First-principles data

r2SCAN (VASP, relaxed, k points: 4) predicts that B for Si in plane 5 (site 1, with 4 Si as neighbours) at a contact of amorphous Ti0.50Si0.50 on Si, sample 5 has a segregation energy E_seg from the bulk of -0.61 eV, an electron Schottky barrier shift Δφ_Bn of 0.870 eV and a dopant-induced volume change ΔV of -10.8 Å3.
HSE06 with spin–orbit coupling predicts that a-Ni0.50Si0.50/Si (contact sample 1, dopant: Sb_Si, plane 4, site 1, NN: 4 Si) has a segregation energy E_seg from the bulk of -0.43 eV and an electron Schottky barrier shift Δφ_Bn of -0.861 eV.
r2SCAN (VASP, unrelaxed, k points: 2, spin orbit: False) gives As for Si in plane 1 (site 1, with 4 Si as neighbours) at a contact of amorphous Pt0.50Si0.50 on Si, sample 1 a segregation energy E_seg from the bulk of -0.72 eV and an electron Schottky barrier shift Δφ_Bn of -0.357 eV.
HSE06 with spin–orbit coupling gives an amorphous Ti0.62(Si,Ge)0.38 contact on Si0.5Ge0.5 (sample 4) with P next to 4 Ti, 2 Ge and 1 Si atoms at void site 1 of the film a segregation energy E_seg from the bulk of -1.37 eV and an electron Schottky barrier shift Δφ_Bn of 0.041 eV.
HSE06 with spin–orbit coupling gives C for Si in plane 3 (site 2, with 2 Ge and 2 Si as neighbours) at a contact of amorphous Ti0.62(Si,Ge)0.38 on Si0.5Ge0.5, sample 1 a segregation energy E_seg from the bulk of -0.35 eV and an electron Schottky barrier shift Δφ_Bn of 0.05 eV.
r2SCAN (our DFT code, on VASP's structure) predicts that an amorphous Ni0.50(Si,Ge)0.50 contact on Si0.5Ge0.5 (sample 4) with P in place of the plane-2 Si atom at site 4 (adjacent to 1 Ni, 2 Ge and 2 Si) has a segregation energy E_seg from the bulk of -1.07 eV and an electron Schottky barrier shift Δφ_Bn of -0.151 eV.
HSE06 with spin–orbit coupling predicts that P in a void of the film (site 3, with 4 Ti and 4 Si as neighbours) at a contact of amorphous Ti0.50Si0.50 on Si, sample 17 has a segregation energy E_seg from the bulk of -0.84 eV and an electron Schottky barrier shift Δφ_Bn of 0.02 eV.
HSE06 (our DFT code, unrelaxed, k points: 2) gives a-Ti0.50Si0.50/Si (contact sample 3, dopant: As_Si, plane 4, site 1, NN: 4 Si) a segregation energy E_seg from the bulk of -0.03 eV and an electron Schottky barrier shift Δφ_Bn of -0.439 eV.
r2SCAN (our DFT code, on VASP's structure) predicts that a-Ti0.50(Si,Ge)0.50/Si0.5Ge0.5 interface model 9 with As_Ge in plane 5 (site 3, first shell of 3 Ge and 1 Si) has a segregation energy E_seg from the bulk of -0.2 eV and an electron Schottky barrier shift Δφ_Bn of -0.750 eV.
HSE06 with spin–orbit coupling predicts that the Ga dopant occupying Si site 4 in plane 2 of an amorphous Ti0.50Si0.50 contact to Si (2 Ti and 4 Si nearest neighbors, sample 9) has a segregation energy E_seg from the bulk of -1.75 eV and an electron Schottky barrier shift Δφ_Bn of 0.121 eV.
r2SCAN (VASP, unrelaxed, k points: 2) predicts that a-Ti0.50(Si,Ge)0.50/Si0.5Ge0.5 interface model 1 with Ga_Ge in plane 4 (site 3, first shell of 2 Ge and 2 Si) has a segregation energy E_seg from the bulk of -0.23 eV and an electron Schottky barrier shift Δφ_Bn of 0.834 eV.
r2SCAN (VASP, relaxed, k points: 4) predicts that a-Ni0.50Si0.50/Si (contact sample 3, dopant: B_Si, plane 2, site 2, NN: 4 Si) has a segregation energy E_seg from the bulk of -0.16 eV, an electron Schottky barrier shift Δφ_Bn of 0.258 eV and a dopant-induced volume change ΔV of -13.6 Å3.